tetragonal BaMgZnGa2 [I-4m2]
functional: MACE-MPA-0 (machine-learned potential)
bulk elastic modulus: 36 GPa

cubic ordered HgS0.25Se0.75 [P-43m]
functional: Stillinger-Weber (force field)
mean atomic volume: 27.4 Å^3/atom

rhombohedral BaSrTe2O8 [R-3]
functional: MS-PBEl
remark: doubtful
hole conductivity effective mass (directional harmonic mean): 3.703 mₑ

MgPt2Co [C2/m]
functional: SOGGA
calculated bandgap energy: 0.00 eV

orthorhombic AgInSb [Fmmm]
functional: LDA
remark: doubtful: it includes the strain energy of another functional's geometry
formation energy: 0.05 eV/atom

MgLaAuGa [F-43m]
functional: HSE06
calculated bandgap energy: 0.00 eV

HfNiCuIn [F-43m], -1% biaxial strain in the (001) plane
functional: PBEsol
minimum optical phonon frequency ω_min at the Γ point (imaginary modes negative): 132.6 cm^-1

omega-phase titanium, +1.2% uniaxial strain parallel to [1-100]
functional: r²SCAN
remark: doubtful: the average over energy may be far from the value at the Fermi level itself, and can even change the other way
density of states within about 0.2 eV of the Fermi energy: 0.839 states/eV per atom